Simulation summary

monoclinic vanadium tin selenide VSnSe4 in P2/m | PBE+D3(BJ) | magnetic moment per atom: 0.14 μ_B/atom
NbWSe2Te2 in P-6m2, neutral Nb-on-W antisite, 24-atom cell, from the pure elements | MACE-MPA-0 (machine-learned potential) (remark: doubtful: it includes the strain energy of another functional's geometry) | ΔEf: -1.28 eV
monoclinic cobalt palladium nickel germanide Co2PdNiGe4 in Pm | r2SCAN meta-GGA | E_form: -0.20 eV per atom
rhombohedral ordered Ti0.5Zr0.5N in R-3m, neutral N vacancy, supercell size: 28 atoms | DFT (PBE) | DOS within ~0.4 eV of EF: 0.412 states/eV per atom
monoclinic AlB2N3 in Cm | DFT (PBE) | average distance between Al and its 3 nearest neighbours: 1.784 angstrom
tetragonal potassium iron arsenide KFe2As2(101) surface in I4/mmm, d_slab = 7.1 Å | revPBE | magnetic moment per atom: 0.65 μ_B/atom
orthorhombic ordered Mg0.5Zn0.5S0.75Te0.25 in Amm2 | DFT (PBE) | bulk elastic modulus: 53 GPa
Ga2PAs in C2/m, (100) surface, 6.6 Å film | DFT (PBE) | ionization energy: 5.40 eV
monoclinic ordered W0.5Mo0.5Si2(100) surface in C2/m, d_slab = 3.9 Å | DFT (PBE) | mean nearest-neighbour distance: 2.513 angstrom | distance between the top and bottom atomic planes of the slab: 2.473 angstrom | shortest nearest-neighbor distance: 2.473 angstrom
orthorhombic sodium cadmium antimonide NaCdSb(010) surface in Pnma, d_slab = 7.1 Å | DFT (PBEsol) | computed direct gap Eg,dir: 0.533 eV
InP, (110) film, about 8 Å thick | HSE06 hybrid DFT | computed direct gap Eg,dir: 2.042 eV
triclinic titanium vanadium molybdenum oxide TiVMo2O8 in P-1 | r2SCAN+rVV10 | DOS within ~0.4 eV of EF: 0.367 states/eV per atom | spin polarization around the Fermi energy: 42.15 % | maximum site-projected spin moment: 1.196 μ_B